DFT results

| formula | space group | case | theory | result |
|---|---|---|---|---|
| Rb₂NaMoF₆ | Fm-3m, No. 225 | (100) slab, outermost layer half a layer of Rb, subsurface F, from the bulk band edges | r2SCAN+U | electron affinity -0.47 eV |
| CaNiO3 | P63mc | - | DFT (r2SCAN) | nearest-neighbour Ni–O distance 1.84 Å; nearest-neighbour Ca–O distance 2.41 Å |